OH-terminated α-cristobalite SiO2(101) with 4.9 single Si-OH groups per nm², band of the bend of CH bonded to two C and Hf (the 2nd highest in wavenumber of 6 such; one mode per cell) at the reacting site before the step O-Hf(C5H5)(NMe2)(OH)* + H2O → O-Hf(C5H5)(OH)2* + HNMe2 (earlier: HfCp(NMe2)3 binds at O-H and loses NMe2 as HNMe2, then H2O replaces the grafted group's NMe2 with OH, releasing HNMe2), 1.6 nm² supercell; rev-vdW-DF2 (remark: not checked against measurements); IR intensity per cell from the dynamic dipole normal to the surface: 0.1 km/mol